| crystal | symmetry | case | functional | result |
|---|---|---|---|---|
| Sc$_3$C$_4$ | P2/c, #13 | - | DFT (r2SCAN) | heat of formation -0.53 eV/atom |
| LiTi$_3$N$_4$ | Pm$\bar{3}$m, #221 | - | phonons alone in PBEsol, at 300 K | electronic mean free path ℓ at room temperature 8.2 nm |
| Pb$_4$La$_4$Ti$_7$O$_{24}$ | I4/mmm, #139 | - | r2SCANh | computed lowest direct bandgap 3.17 eV; computed E$_{gap}$ with SO coupling 2.54 eV; ρ 6.92 g/cm^3; energy relative to the most stable decomposition products 27 meV per atom |
| Zr$_9$S$_2$ | P2$_1$/c, #14 | (10$\bar{1}$) surface plane | DFT-PBEsol | E$_{surf}$ 1.78 J m⁻² |